Task: estimate the r2SCAN result for ScYN2 (space group Cmmm).
Answer: volume 13 Å3/atom